RPBE+D3 gives Ga4Al2P5Sb (space group Pm) a mean electron mass of 0.14 electron masses.
DFT-PBEsol predicts that GeO2 (germanium oxide) (space group C2/c) has a mean electron mass of 0.47 electron masses.
DFT (LDA) gives a 2D sheet of GeSb2S2Te2 (biaxial strain ε∥ = +1.6%) a mean electron mass of 0.12 electron masses.
r2SCAN+D3(BJ) gives Li2S (dilithium sulfide) (space group Pn-3m) a mean electron mass of 0.42 electron masses.
optB88-vdW predicts that W4SSe6Te (space group Cm) ((100)-plane biaxial strain: -0.75%) (remark: doubtful) has a mean electron mass of 0.50 electron masses.
DFT (LDA) gives Ga2PAs (space group Cmm2) (-2% uniaxial strain along [100]) (remark: doubtful) a mean electron mass of 0.07 electron masses.
GFN1-xTB (tight binding) gives WMo3S8 (space group Imm2) (+2.4% biaxial strain parallel to (010), zero out-of-plane strain) (remark: doubtful: it relaxed to a cell whose proportions differ from the given one's by over 8%) a mean electron mass of 0.78 electron masses.
PBEsol+D3(BJ) predicts that BiSbSTe2 (space group R3m) (remark: doubtful: the gap is so narrow that the bands may be inverted) has a mean electron mass of 0.26 electron masses.
DFT-PBEsol gives LaAlO3 (lanthanum aluminum oxide) (space group Imma) a mean electron mass of 0.63 electron masses.
DFT-PBE gives LaBiAl2O6 (space group I-42m) a mean electron mass of 0.31 electron masses.
DFT-PBE gives Sn2ZrTiO6 (space group P4/mmm) (remark: doubtful) a mean electron mass of 0.79 electron masses.
DFT-r2SCAN predicts that Cs3YBr6 (space group Fm-3m) has a mean electron mass of 0.41 electron masses.